Simulation summary

| crystal | space group | functional | remark | energy of mixing from BaIrPtO6 and BaIrPtS6 in the P312 structure [meV/atom] |
|---|---|---|---|---|
| BaIrPtS4O2 | C2 | OFR2 | doubtful: it includes the strain energy of another functional's geometry | -11.59 |